We ran PBEsol on triclinic Sc2TaNbO8 (scandium tantalum niobium oxide) (#2) (remark: doubtful: the cell and its end members may not have kept one structure) and found that its energy of mixing ΔE_mix (reference states: ScTaO4 and ScNbO4, both in space group P21/c) is 0.141 meV atom⁻¹.